[HSE03] ZrVS4 (010) surface [Pc], slab thickness = 6.0 Å (remark: doubtful: it includes the strain energy of another functional's geometry): surface energy γ = 0.2 J/m²
[PET-OMat-S (machine-learned potential)] Co2Pd2Ni (11-20) surface [R3m], slab thickness = 5.2 Å: surface energy γ = 1.8 J/m²
[vdW-DF2] MnPd10 [C2/m]: magnetic moment = 0.5 μ_B/atom
[HSE06] Na6Ca3Ge3Se2Br16 [P1], closely spaced dopants: cell length a = 7.270 Å, b-axis length = 7.500 Å, cell parameter along the c axis = 19.64 Å, closest separation of the Se atom pair = 4.029 Å
[r2SCAN] Ti6RuFe, (100) thin film, ~11 Å thick ({110} of the parent tetragonal lattice), outermost Fe replaced by Co: work function Φ = 4.2 eV
[r2SCAN] La2PdPtSi2 [Pc]: calculated density = 7.882 g cm⁻³, mean nearest-neighbor separation = 2.693 Å, cell length a = 6.047 Å, b-axis length = 6.044 Å, cell parameter along the c axis = 7.924 Å, conventional-cell β = 112.4 °
[r²SCAN+D3(BJ)] In3NAsSb [Cm], neutral N vacancy, 36-atom cell: DOS near EF (about ±0.4 eV) = 0.163 states/eV per atom
[SevenNet-l3i5 (machine-learned potential)] Cu2PS4 [I-42m], selenium at the phosphorus position, 1 in every 8 substituted: ΔE_sub = 2.2 eV
[r²SCAN-L] rutile-type tungsten(IV) oxide, sulfur at the oxygen position, dopant: S, 6.25% (remark: doubtful: the cells may differ in a second way, such as a distortion that only some of them made, so their differences needn't come from the stated change): DOS near EF (about ±0.4 eV) = 0.306 states/eV per atom
[HSEsol] Sc2VAlO6 [R3], zinc at the aluminum position, 1 in every 4 substituted: total spin moment ms of the cell = 7 Bohr magnetons
[vdW-DF2] In3SnBi [P-1]: DOS near EF (about ±0.4 eV) = 0.442 states/eV per atom
[r2SCAN] Ca6TaO8 [I4/mmm], P substituting for O (6-fold site), 1 in 16: ΔE_sub = 5.1 eV
[PBEsol+DMFT] Ir3Co4 [R-3m]: long-time d-shell moment in the paramagnet (maximum over sites) = 0.819 Bohr magnetons, maximum equal-time d-shell moment = 1.653 Bohr magnetons, quasiparticle mass enhancement = 1.992
[PBEsol] CoNi2, (001) thin film, thickness ~10 Å, Si replacing the outermost Ni atoms: mean nearest-neighbor separation = 2.390 Å, thickness d from the bottommost to the topmost atom = 8.736 Å, dNN between a substituted site and the rest of the film = 2.354 Å
[LDA] Ti6Al2O [Fm-3m], lead at the titanium position, 1 in every 24 substituted (remark: doubtful: it includes the strain energy of another functional's geometry): ΔE_sub = 2.6 eV
[r2SCAN] Li3CeBiAs [C2/m]: DOS near EF (about ±0.4 eV) = 1.199 states/eV per atom, spin polarization near EF = 90.62 %, largest single-site spin moment (m_max) = 0.849 Bohr magnetons